* (001) CaNi4Sn6 surface (I-42m), 4.7 Å film: PBEsol electronic density of states near the Fermi level (within about 0.2 eV) 0.677 states/eV per atom
* Ti2In3 (P4/m): mBEEF electronic density of states near the Fermi level (within about 0.2 eV) 0.602 states/eV per atom
* (010) BaCu2Ga5 surface (Immm), 10.6 Å film: PBEsol electronic density of states near the Fermi level (within about 0.2 eV) 0.329 states/eV per atom
* Pd4CuAl3 (P4/mmm): r2SCAN+SOC (remark: doubtful) electronic density of states near the Fermi level (within about 0.2 eV) 0.294 states/eV per atom